DFT results

InGaZnO4 (amorphous, quench rate = 270 K/ps), O atom (bonded to 1 In and 2 Ga at 1.84 to 2.14 Å), quenched sample no. 7, free of defects by r²SCAN with semicore states (remark: such values missed their lab check; a learned potential made the glass) => quadrupole coupling C_Q of ¹⁷O 5.70 MHz